Calculated properties

r2SCAN+D4 predicts that Ta52SiSe26 [P4, tetragonal] has a volume of 20 Å³ per atom.

DFT (r2SCAN) gives Tb3Au3Sb4 [I-43d] a volume of 24 Å³ per atom.

DFT (r2SCAN) predicts that Y3PdSn3 [C2/m, monoclinic] has a volume of 25 Å³ per atom.

hybrid DFT (HSE06) predicts that Ga7Ti8IrO28 [P1, triclinic] has a volume of 13 Å³ per atom.